At the r²SCAN+rVV10 level, CdAlSiN₃ [P2₁] shows a cell volume per atom of 11.3 Å3/atom.

According to DFT (LDA), Hf₂N₂O [I4/mmm] has a cell volume per atom of 16.7 Å3/atom.